Calculated properties

Q: What does r2SCAN give for tantalum at the Σ5 (210)[001] symmetric tilt grain boundary in fcc rhodium (substituting on the most open Rh site, one solute atom per 0.81 nm²) (remark: this method missed its lab check)?
A: The segregation energy from a substitutional site in bulk Rh (negative if bound) is 0.15 eV.